DFT results

Task: estimate the GGA-PBE result for InAlAsSb (R3m).
Answer: lowest zone-centre optic mode frequency (negative when imaginary) 45.68 cm⁻¹

Task: estimate the GGA-PBEsol result for GaBSb₂ (R3m).
Answer: atomic volume 23.0 Å3/atom

Task: estimate the rev-vdW-DF2 result for WRe₂SnTe₈ (Pm) (at 4 GPa).
Answer: unit-cell edge length a 6.267 angstrom, b 3.416 angstrom, unit-cell edge length c 13.71 angstrom, crystallographic density Dx 9.624 g/cm³ and mean NN distance 2.748 angstrom

Task: estimate the GGA-PBE result for L12 Pd₃Fe.
Answer: atomic volume 14.7 Å3/atom

Q: What does LDA give for As₃N₅ (Imm2) (under biaxial strain of +2.4% in the (100) plane, other dimensions fixed)?
A: The computed VBM–CBM gap is 1.02 eV.

Q: What does GGA-PBEsol give for Sc3InN4 (R-3m)?
A: The direction-averaged hole mass mh (harmonic mean) is 0.394 m_e.

Task: estimate the LDA result for Y₆InGaN₈ (C2/m) (uniaxial strain ∥ [010]: +1.6%).
Answer: atomic volume 13.3 Å3/atom

Task: estimate the GGA-PBEsol result for MgScGaSnN₄ (Pm) (under biaxial strain of +3.6% in the (100) plane, other dimensions fixed) (remark: doubtful).
Answer: εs 13.5